Q: What does SevenNet-0 (machine-learned potential) give for the Zr-Au-Ga compound ZrAuGa (Pnma, #62) (remark: doubtful: it relaxed to a cell whose proportions differ from the given one's by over 8%)?
A: The lowest optical phonon at the zone centre (negative if imaginary) is 39.09 cm⁻¹.

Q: What does BEEF-vdW give for Sc₇WSi₁₆ (scandium tungsten silicide) (C2, #5) (middle pair) (remark: doubtful: it includes the strain energy of another functional's geometry)?
A: The interaction energy of the pair (negative for attraction) is 0.190 eV.